DFT-PBEsol run on AlNi3 (Pm-3m), random vacancies on the Al sublattice, 12% of Al sites or 2.9 defects per 100 total sites, initial magnetic moments parallel finished: shortest distance from Al to the nearest Al = 3.40 Å, shortest distance from Al to the nearest Ni = 2.43 Å, shortest distance from Ni to the nearest Ni = 2.36 Å